Calculated properties

crystal  case  method  remark  result
(101)-oriented alpha-cristobalite SiO₂ with a silanol number of 4.9 OH/nm2 (all single silanols)  reaction O-H* + SiMe3(NHSiMe3) → O-SiMe2(NHSiMe3)* + CH4 (first ligand exchange), 1.63 nm² surface cell  RPBE//r²SCAN+rVV10  r2SCAN+rVV10 missed its lab check on barriers  activation barrier (from the adsorbed state) 1.98 eV; transition-state energy (relative to the separated reactants) 2.24 eV; reverse barrier (from the adsorbed products) 3.40 eV; overall barrier (largest rise from any state to a later one, desorption included) 2.24 eV
Si(100)-(2×1), with one H on each dimer atom  etch step (*O)(*Si)(*SiH)SiH + HCl(g) → (*O)(*SiH)SiHCl + *SiH (HCl breaking the Si-Si back bond; O inserted in one of its back bonds), 1.18 nm² cell  RPBE//r²SCAN+rVV10  r2SCAN+rVV10 missed its lab check on barriers  activation barrier (from the adsorbed state) 1.50 eV; transition-state energy (relative to the separated reactants) 1.69 eV; reverse barrier 2.12 eV; overall barrier (largest rise from any state to a later one) 1.69 eV
chlorine-passivated Si₀.₅Ge₀.₅(100)-(2×1) surface with a single Cl on every dimer atom  reaction Cl* + Si2H6 → SiH3* + SiH3Cl, 1.22 nm² surface unit cell  rev-vdW-DF2//r²SCAN+rVV10  r2SCAN+rVV10 missed its lab check on barriers; a lower, reacted state exists; one random arrangement of the alloy  activation barrier (from the adsorbed state) 1.63 eV